ferroelectric orthorhombic hafnium dioxide, lanthanum-vacancy pair (La_Hf–v_O), ground-state configuration in each charge state by HSE (remark: not checked against measurements) → lowest principal value of the elastic dipole (positive if it expands the crystal) (charge +1, Fermi level at the valence band top) 8.3 eV, middle principal value of the elastic dipole (positive if it expands the crystal) (charge +1, Fermi level at the valence band top) 12.5 eV, highest principal value of the elastic dipole (positive if it expands the crystal) (charge +1, Fermi level at the valence band top) 14.5 eV
cubic titanium mononitride (Fm-3m, No. 225), (100) cleavage with Ni replacing Ti atoms at the fracture plane, areal density of Ni 2.79 per nm² (1 every 4 planar primitive cells), neutral cell, cut across a 2.12 Å interlayer gap, mixed Ti/N termination on each face by r²SCAN (remark: not checked against measurements) → change in the relaxed work of separation per Ni atom (its segregation energy from the crystal to the new surface, negative if it embrittles) -0.31 eV, relative change in the relaxed work of separation (from the pure crystal's) -4.6 %, relaxed work of separation (both faces together) 2.82 J/m²
gaseous In(OMe), name: methoxoindium by binary-encounter-Bethe (BEB) theory on G0W0 levels//ωB97X-D3(BJ) (remark: not checked against measurements) → electron-impact ionization rate coefficient (Maxwellian electrons, kT = 2 eV) 4.2e-16 m³/s, electron-impact ionization rate coefficient (Maxwellian electrons, kT = 3 eV) 2.8e-15 m³/s, electron-impact ionization rate coefficient (Maxwellian electrons, kT = 5 eV) 1.5e-14 m³/s, electron-impact ionization rate coefficient (Maxwellian electrons, kT = 10 eV) 7.1e-14 m³/s
I-precovered Mo(110) (5.3 I per nm²) with adsorbed CH3CH2I, periodic surface cell of 1.12 square nanometres by rev-vdW-DF2 → net Bader charge on the adsorbate -0.02 e, work function change on adsorption -0.49 eV, highest harmonic wavenumber of the adsorbate 3068 cm-1
heavily doped InGaZnO4 (R3m) in which 1.4×10²¹ antimony atoms per cm³ replace 11.1% of the gallium atoms, Ga and Zn ordered into separate layers, periodic C_1h impurity centers in the neutral charge state, lattice vectors from r2SCAN before doping, SOC off by r²SCAN (remark: not checked against measurements; another form is close in energy, and other methods may prefer it) → mean energy of the Sb p level in the conduction band (above the valence band edge) 4.54 eV, bottom of the Sb p level in the conduction band (above the valence band edge) 4.34 eV, top of the Sb p level in the conduction band (above the valence band edge) 5.14 eV, filling of the Sb p level in the conduction band 0.0 %, share on Sb of the Sb p level in the conduction band 34 %
gas-phase dissociation SbCl3(py)⁻ (in loosely held pieces) → SbCl2(py)⁻ (as loosely held pieces) + Cl, py: pyridine by ωB97M-V//ωB97X-D3(BJ) (remark: not checked against measurements) → dissociation energy at 0 K 3.24 eV
reaction Ru(dmbd)(CO)3* → Ru(CH3C(CH2)C(CH2)CH2)(CO)3* + H* on Ru(10-15) precovered with 5.9 O per nm², 1.69 nm² cell, dmbd: 2,3-dimethylbutadiene by r2SCAN+rVV10//rev-vdW-DF2 (remark: the same calculation in rev-vdW-DF2 missed its lab check on clean surfaces' barriers; the barrier may be too high, as the path starts above the reactants' lowest state; the layer rearranges into a higher form than its reference, and a lower one may exist; the search may have missed a lower arrangement of the layer) → activation barrier from the adsorbed reactant 1.23 eV, energy of the transition state relative to the gas-phase reactant -2.61 eV
amorphous InGaZnO4 (cooled at 3 K/ps), Zn atom (bonded to 4 O; 2.36 Å from the defect) at an O vacancy with one H 4.4 Å away (charge +1; as H on metal; the missing O was bonded to 2 Ga and 1 Zn; the metals nearest to the vacant site are Ga at 1.8 Å, Ga at 2.0 Å, Zn at 2.7 Å, Zn at 2.9 Å and Zn at 3.2 Å) by HSE06 on r2SCAN geometries (remark: such values missed their lab check; a learned potential made the glass) → quadrupole coupling C_Q of ⁶⁷Zn 34.2 MHz
Ta(110) (clean surface), surface Ta atom (bonded to 10 Ta, and to N of the adsorbate; 0.3 Å above the adsorbate-free surface's top heavy atom; one of 2 alike) beside reacted SiH(NMe2)3 (split into C6H18N3Si (on Ta) and H (on Ta)), at a coverage of 0.81/nm² by RPBE ΔSCF on r2SCAN+rVV10 geometries (remark: its lab check passed, but had no case like this; other products may be lower) → core-level Ta 4f7/2 binding energy (from the Fermi level, calibrated to one measured line) 22.20 eV, core-level Ta 4f7/2 binding-energy shift (relative to the substrate's own line) 0.63 eV
N migration (outward) at Al3Ti(110) (Al termination), most weakly bound atom of a 10.0 atoms/nm² N adlayer (7 per cell), the rest remaining adsorbed, from its most stable site at a depth of 2.15–5 Å to its most stable subsurface site within 2.15 Å of the surface by BEEF-vdW on rescaled rev-vdW-DF2 geometries (remark: not checked against measurements; the layer reconstructs the surface, and other reconstructions may be lower; a whole plane shifted sideways, so it may depend on the slab's size; the saddle leads to a state with a displaced host atom; not the effective barrier, as the route passes a lower minimum that would trap the atom) → energy of the saddle point relative to the starting site (without zero-point energy) 0.64 eV
aqueous cleavage of the Ge-Ge bond of Ge(OH)2-Ge on an edge of a ten-atom cage cut from germanium and capped with H, as on a (100) face (a cluster model of germanium) by OH⁻, 3 added explicit waters, c(etchant) = 1 mol/L, along the associative path by r2SCAN-D4/SMD//B3LYP-D4 (remark: this method missed its lab check) → Gibbs energy of the reactant complex relative to the separated reactants (25 °C) -2.2 kJ/mol, Gibbs energy of the first transition state relative to the separated reactants (Ge-O forms, 25 °C) 32.0 kJ/mol, Gibbs energy of the first intermediate relative to the separated reactants (adduct, 25 °C) 26.3 kJ/mol, Gibbs energy of the second transition state relative to the separated reactants (Ge-Ge breaks, 25 °C) 50.1 kJ/mol, Gibbs energy of the second intermediate relative to the separated reactants (with the bond broken and a new group on the center, 25 °C) 24.3 kJ/mol, Gibbs energy of the third transition state relative to the separated reactants (H transfer, 25 °C) 58.5 kJ/mol
amorphous Ga-Zn oxide (Ga:Zn = 1:2), O atom (bonded to 2 Ga and 2 Zn at 1.92 to 2.07 Å), defect-free, quenched sample 7 by LAK on r2SCAN geometries (remark: such values missed their lab check; a learned potential made the glass) → quadrupole coupling C_Q of ¹⁷O -2.57 MHz